Simulation summary

We ran PBEsol on ZnInGe [F-43m, no. 216] (remark: doubtful: the cell is unstable against strain in DFT) and found that its elastic constant C11 is 51.92 GPa, its elastic constant C12 is 58.09 GPa and its elastic constant C44 is -20.84 GPa.
When ZrH2 [Fm-3m, no. 225] (cell parameters taken from TiH2) is calculated with SevenNet-l3i5 (machine-learned potential), the elastic constant C11 is 426.1 GPa, the elastic constant C12 is 490.1 GPa and the elastic constant C44 is 48.36 GPa.
We ran GFN1-xTB (tight binding) on InB3N3As [P3m1, no. 156] and found that its elastic constant C11 is 392.7 GPa, its elastic constant C12 is 152.8 GPa, its elastic constant C13 is 7.99 GPa, its elastic constant C33 is 10.98 GPa and its elastic constant C44 is -0.75 GPa.
When Ir2Si3 [P-3m1] is calculated with SevenNet-l3i5 (machine-learned potential), the elastic constant C11 is 245.2 GPa, the elastic constant C12 is 180.5 GPa, the elastic constant C13 is 182.2 GPa, the elastic constant C33 is 183.1 GPa and the elastic constant C44 is 37.41 GPa.
We ran PET-OMAD-S (machine-learned potential) on TaAg3 [Pm-3m, no. 221] and found that its elastic constant C11 is 141.5 GPa, its elastic constant C12 is 156.1 GPa and its elastic constant C44 is 39.24 GPa.
We ran SevenNet-l3i5 (machine-learned potential) on SnZnTe2 [R-3m, no. 166] and found that its elastic constant C11 is 53.24 GPa, its elastic constant C12 is 44.35 GPa, its elastic constant C13 is 32.33 GPa, its elastic constant C33 is 67.55 GPa and its elastic constant C44 is 3.99 GPa.
When HfTlAlP2 [P-4m2, no. 115] is calculated with PET-OMAD-S (machine-learned potential), the elastic constant C11 is 30.64 GPa, the elastic constant C12 is 40.40 GPa, the elastic constant C13 is 19.63 GPa, the elastic constant C33 is 50.81 GPa and the elastic constant C44 is -0.87 GPa.
When CoV2 [Fm-3m, no. 225] is calculated with PBE (remark: doubtful: the cell is unstable against strain in DFT), the elastic constant C11 is 218.3 GPa, the elastic constant C12 is 144.7 GPa and the elastic constant C44 is -7.71 GPa.